At the DFT-PBEsol level, antifluorite Li2O (111) (16.0 Å thick film) (remark: doubtful: it includes the strain energy of another functional's geometry) shows a surface energy γ of 0.63 J/m^2. According to DFT-PBE, Al5Ni (100) (No. 12) (13.3 Å thick film) has a surface energy γ of 0.80 J/m^2. At the DFT-PBEsol level, ordered SnSe0.2Te0.8 (11-20) (No. 166) (6.6 Å thick film) shows a surface energy γ of 0.49 J/m^2. According to SevenNet-0 (machine-learned potential), Al2CoPt (010) (No. 26) (15.5 Å thick film) has a surface energy γ of 1.34 J/m^2.